near-interface Ge dangling bond backed by three O, GeO₂ on Ge(110), in the amorphous GeO₂, 2.0 Å away from interface 2 by HSE06 (remark: one site in one model; this method missed its lab check) -> ε(0/-1) − E_VBM, Ge 0.58 eV